First-principles data

Compound; System; Method; Remark; E_seg relative to a substitutional site in bulk IrAl (negative if bound) [eV]
Al-site Ta at the [1-10] symmetric tilt Σ3 (111) grain boundary in CsCl-type IrAl; substituting on the most compressed Al site, one solute atom per 0.62 nm²; DFT-r2SCAN; not checked against measurements; -1.47